Simulation summary

* iridium germanide (Ir5Ge3) in Pbam, orthorhombic, (010) face: r2SCAN meta-GGA workfunction 4.88 eV
* Ni-Au-Al compound NiAuAl in P4/nmm, tetragonal, (001) face, non-spin-polarized: r²SCAN+rVV10 workfunction 5.08 eV
* Zr19C16As4(106) surface in C2/m, monoclinic: r2SCAN meta-GGA workfunction 4.19 eV
* titanium platinum silicide (TiPt5Si) in P4/mmm, tetragonal, (111) face: DFT-LDA workfunction 5.33 eV
* Ba5Hg3O in P4/nmm, (001) surface: r²SCAN+rVV10 workfunction 2.76 eV
* Hf2Zr5B4N4(10-17) surface in R-3m, rhombohedral: r2SCAN meta-GGA workfunction 3.50 eV
* cesium scandium thorium telluride (CsSc2ThTe2) in P-3m1, trigonal, (10-12) face: r2SCAN meta-GGA workfunction 2.42 eV
* Y-Au compound YAu4 in I4/m, tetragonal, (121) face: r2SCAN meta-GGA workfunction 4.31 eV
* Li-Pt-Cu compound LiPt5Cu3 in P-3m1, trigonal, (0001) face: DFT (PBEsol) workfunction 5.76 eV
* MnB in Cmcm, (130) surface: DFT (PBEsol) workfunction 5.08 eV
* Zr-In-Al compound ZrInAl2 in I4/mmm, tetragonal, (211) face: r2SCAN meta-GGA workfunction 4.01 eV
* tungsten platinum silicide (WPtSi4) in Cmce, orthorhombic, (201) face: r2SCAN meta-GGA workfunction 4.61 eV
* W2Re3O2N8H5 in Cm, (010) surface: r²SCAN+rVV10 workfunction 4.49 eV
* TiAl2 in Immm, (015) surface: r2SCAN meta-GGA workfunction 4.08 eV
* samarium ruthenium silicide (SmRu2Si2) in P21/m, monoclinic, (100) face: r2SCAN meta-GGA workfunction 4.15 eV
* niobium arsenide (NbAs) in P-6m2, hexagonal, (11-21) face: r2SCAN meta-GGA workfunction 4.03 eV